With PBE+D3(BJ), we obtain for the cadmium lead oxide CdPb3O4 (#99) a hole mass (harmonic mean over directions) of 0.866 m_e. With LAK, we obtain for YSc2N3 (I4/mmm) (+2.4% biaxial strain in the (001) plane) an energy relative to the unstrained cell of 16.51 meV/atom and a mean in-plane stress, positive in tension of 8.315 GPa. Calculations on a freestanding sheet of Sb2SeTe2 (in-plane strain: +1.5%, biaxial) with PBEsol (remark: doubtful) yield an electron affinity of 4.4 eV. Calculations on Ge2PbSi (#1) (P1 ordering, 58% unlike pairs) with PBEsol yield a density of states within about 0.4 eV of the Fermi level of 0.134 states/eV per atom. With revTPSS, we obtain for Ta3Mo3Al2C4 (P3m1) a density of states within about 0.4 eV of the Fermi level of 0.421 states/eV per atom. Calculations on intermetallic CoNi3Sn4 (#146) with PBE yield a density of states within about 0.2 eV of the Fermi level of 0.620 states/eV per atom. With SevenNet-l3i5+D3(BJ) (machine-learned potential), we obtain for the lead tin titanium oxide Pb2SnTiO6 (#99) a shear modulus (Hill average) of 57.37 GPa, a Young's modulus (Hill average) of 147.6 GPa, an elastic constant C11 of 250.3 GPa, an elastic constant C12 of 81.90 GPa, an elastic constant C13 of 77.52 GPa and an elastic constant C33 of 124.3 GPa. With PBE, we obtain for the hafnium tungsten titanium oxide HfWTi2O8 (#35) an energy of formation of -2.8 eV/atom. With SevenNet-l3i5 (machine-learned potential), we obtain for ordered Ga0.5Al0.5Sb (#160) (uniaxially strained by -1.5% along [0001]) a lowest optical phonon at the zone centre (negative if imaginary) of 41.65 cm⁻¹. Calculations on AlBP2 (#156) (biaxial ε∥ = -1%, (0001) plane) with PBEsol (remark: doubtful: the gap is so narrow that the bands may be inverted) yield a hole mass (harmonic mean over directions) of 0.435 m_e. With SevenNet-l3i5 (machine-learned potential), we obtain for the strontium niobium tin oxide Sr2NbSnO6 (#12) a shear modulus (Hill average) of 53.87 GPa and a Young's modulus (Hill average) of 140.7 GPa. With revPBE, we obtain for the tin tungsten oxide SnWO5 (#107) a theoretical band gap of 1.5 eV.